CAM-B3LYP predicts that Ca2OsInO6 in P21/c (remark: not the ground state) has a computed width of the largest electronic gap close to EF of 5.221 eV, a computed energy gap between occupied and unoccupied states of 5.221 eV and a highest spin magnetic moment among all atomic sites of 1.737 μB. HSE06 hybrid DFT gives a copper-for-nickel substitution in LiNbO3-type NiTiO3 (on 1 of 8 sublattice sites) (remark: not the ground state; doubtful) a computed width of the largest electronic gap close to EF of 2.838 eV. DD-PBE0 gives a selenium-for-sulfur substitution (next to 2 Cd and 2 Zn) in trigonal CdZn2S3 in #157 (on 1 of 18 sublattice sites) a computed width of the largest electronic gap close to EF of 2.990 eV and a computed energy gap between occupied and unoccupied states of 2.990 eV. r2SCAN+D3(BJ) predicts that a tellurium-for-selenium substitution (site 2 of 3) in trigonal In2SeS in #156 (on 1 of 9 sublattice sites) has a computed width of the largest electronic gap close to EF of 0.882 eV and a computed energy gap between occupied and unoccupied states of 0.882 eV. DD-PBE0 predicts that Te substituting for S (site 1 of 3) in Cd2Zn4S3Se3 in P3m1 (1 in 12) has a computed width of the largest electronic gap close to EF of 1.833 eV and a computed energy gap between occupied and unoccupied states of 1.833 eV. r2SCANh gives α-BiSeO3Cl a computed width of the largest electronic gap close to EF of 4.807 eV and a computed energy gap between occupied and unoccupied states of 4.807 eV. DFT (PBEsol) predicts that B2 BaTe has a computed width of the largest electronic gap close to EF of 0.645 eV and a computed energy gap between occupied and unoccupied states of 0.645 eV. HSE06 hybrid DFT gives a neutral native chlorine interstitial in tetragonal RbLiCl2 in #129 (periodic cell with 32 atoms) a computed width of the largest electronic gap close to EF of 3.959 eV, a computed energy gap between occupied and unoccupied states of 1.902 eV, a net magnetic moment of the simulation cell (spin only) of 1 μB and a highest spin magnetic moment among all atomic sites of 0.543 μB.